Computed values

Si (silicon), defect pair of a Na interstitial defect and substitutional Pt, charge 0, spin 1/2, about C1 symmetry, nucleus: Na with 9 Si at 2.51 to 2.83 Å and 1 Pt at 2.67 Å, part of the defect, 2.67 Å from the atom with the most spin; HSE06 (remark: the ground state is unsure; the isotropic part lacks core polarization); isotropic ²³Na hyperfine coupling a: -0.38 MHz; axial ²³Na hyperfine coupling b (A∥ = a + 2b): 0.52 MHz
ZnO (zinc oxide), defect pair of Na substituting for Zn and Ag substituting for Zn, charge 0, spin 1, about Cs symmetry, nucleus: Na with 4 O at 2.17 to 2.24 Å, part of the defect, 3.2 Å from the atom with the most spin; DD-PBE0 on HSE06 geometries (remark: the isotropic part lacks core polarization); isotropic ²³Na hyperfine coupling a: -1.46 MHz; axial ²³Na hyperfine coupling b (A∥ = a + 2b): 0.55 MHz
α-quartz SiO2 [P3221], Ga on Si's site next to interstitial Na, charge +1, spin 1/2, about C1 symmetry, nucleus: Na with 6 O at 2.18 to 2.58 Å, part of the defect, 3.47 Å from the atom with the most spin; r²SCAN on HSE06 geometries (remark: HSE06, which gave the structure, may spread the hole too far; the isotropic part lacks core polarization); isotropic ²³Na hyperfine coupling a: -0.05 MHz; axial ²³Na hyperfine coupling b (A∥ = a + 2b): 0.35 MHz